DFT results

rutile SnO2, substitutional Re impurity at the Sn site, charge +3, atom: Sn with 6 O at 2.02 to 2.23 Å, 3.2 Å from the defect | r2SCAN ΔSCF (remark: such values missed their lab check, which had only other elements; less sure, as charge may have moved towards the hole) | Sn 3d XPS chemical shift relative to the defect-free host: 1.39 eV | final-state relaxation contribution to the Sn 3d BE shift from the perfect-lattice value: -0.13 eV